Calculated properties

interstitial hydrogen close to the interface between SiO2 and GaN(1-100), host a-SiO2, depth from interface 1: 2.1 Å, bonded neighbors: 1 O at q = +1, 1 Ga at q = -1 | HISS (remark: one site in one model; a metastable level in HSE06; the H stays a proton, with its electrons on the stack's own atoms; its depth differs with its charge; the same calculation in HSE06 missed its lab check) | thermodynamic charge-state transition energy (0/-1) from the valence band top of GaN: 3.77 eV